First-principles data

SnGe4SeTe4 (space group Cm), -2% biaxial strain in the (100) plane; rVV10; average volume per atom: 28.8 Å3/atom
tetragonal Nb2CN (space group P4/mmm, no. 123), ε_[100] = +3%, uniaxial; r²SCAN; average volume per atom: 11.1 Å3/atom
tetragonal Ga2CdGeN4 (space group I-4, no. 82); GGA-PBEsol; average volume per atom: 12.2 Å3/atom
hexagonal V3Na2S6Te (space group P-62m, no. 189); DFT-LDA; average volume per atom: 17.8 Å3/atom